{"compound": "Ga2NP", "space_group": "R3m, no. 160", "system": "Ga-site Si (next to 4 N), 1 in 16", "method": "HSE06 hybrid DFT", "remark": "doubtful: it includes the strain energy of another functional's geometry", "substitution energy [eV]": 0.21}
{"compound": "Mg2Sn2P3As", "space_group": "C2, no. 5", "system": "Mg-site In, 1 in 12", "method": "TM", "remark": "doubtful: it includes the strain energy of another functional's geometry", "substitution energy [eV]": 1.54}
{"compound": "Te", "space_group": "Pm-3m, no. 221", "system": "(001) face, 9.5 Å film", "method": "MVS", "work function Φ [eV]": 4.54, "measured": "Te (A8, P3121): work function 4.76 eV (photoelectric)"}
{"compound": "W2IrRh", "space_group": "P4/mmm, no. 123", "system": "(110) face, 7.7 Å film", "method": "r2SCAN+SOC", "calculated bandgap energy [eV]": 0.00}
{"compound": "Nb5Se4", "space_group": "I4/m", "system": "Bi substituting for Nb (7-fold site), 1 in 15", "method": "DFT (PBEsol)", "DOS within ~0.4 eV of EF [states/eV per atom]": 0.552}
{"compound": "FeCo5Al6", "space_group": "Cmmm, no. 65", "system": "(010) face, 6.0 Å film", "method": "PBEsol+SOC", "remark": "doubtful: it includes the strain energy of another functional's geometry", "surface energy per unit area [J m-2]": 2.56}
{"compound": "Sc3As2S", "system": "(010)-oriented film, about 8 Å thick", "method": "BEEF-vdW", "work function Φ [eV]": 3.71}
{"compound": "CoCNO2H5Cl2", "space_group": "C2/c", "system": "neutral Co vacancy, 48-atom cell", "method": "HSE06 hybrid DFT", "calculated E_gap (HOMO-LUMO) [eV]": 2.017, "total magnetic moment per cell [μ_B]": 11, "maximum spin magnetic moment on a single atom [μ_B]": 3.071}
{"compound": "CdSiAsP", "space_group": "I212121, no. 24", "system": "neutral As antisite on the P site, 32-atom cell", "method": "DFT (PBEsol)", "calculated largest eigenvalue gap in the neighborhood of the Fermi level [eV]": 1.089, "calculated E_gap (HOMO-LUMO) [eV]": 1.089}
{"compound": "Rh3Ni2", "space_group": "I4/mmm, no. 139", "method": "HSE12", "remark": "doubtful: the cells may be in different spin or electronic states, so their differences needn't come from the stated change", "DOS within ~0.4 eV of EF [states/eV per atom]": 0.776}
{"compound": "rock-salt PbSe", "space_group": "Fm-3m, no. 225", "system": "Pb-site Y, 1 in 16", "method": "optB88-vdW", "remark": "doubtful: it includes the strain energy of another functional's geometry", "substitution energy [eV]": -2.76}
{"compound": "HfZrSnSe6", "space_group": "R3, no. 146", "system": "2D sheet, 2 layers", "method": "rVV10", "electron affinity (EA) [eV]": 5.86}